First-principles data

compound & space group & system & theory & remark & total magnetic moment per atom [μB/atom] \\
\hline
CoIr3 & I4/mmm & (100) facet, 3.7 Å slab & hybrid DFT (HSE06) & - & 1.17 \\
L12 GaPu3 & - & (311) facet, 6.7 Å slab & DFT (r2SCAN) & not the ground state & 4.57 \\
CoIr & R-3m & - & hybrid DFT (HSE06) & doubtful: the cells may be in different spin or electronic states, so their differences needn't come from the stated change & 1.12 \\
Rh2NdP2 & P4/nmm & - & hybrid DFT (HSE06) & - & 0.65 \\
MnCaCsCl6 & C2 & (100) facet, 3.5 Å slab & HSE12 & - & 0.44 \\
ZnNiIrSr & - & (11-20) surface slab, ≈8 Å thick, Ir → Co substitution at the outermost Ir sites & DFT-PBEsol & - & 0.26 \\
Pt5Mn & Cmmm & (100) facet, 7.7 Å slab & hybrid DFT (HSE06) & - & 0.89 \\
Pt3VS4Se4 & Pm & isolated sheet, 2L & rVV10 & - & 0.08 \\
CoIr2 & C2/m & - & DFT-PBEsol & - & 0.54 \\
Co5Ir2 & R-3m & (11-20) facet, 6.5 Å slab & DFT-PBEsol & - & 1.30 \\
Pt2NiAg & R-3m & - & r2SCAN+rVV10 & - & 0.38 \\
Cr2As & P4/nmm & - & DFT (r2SCAN) & - & 1.84 \\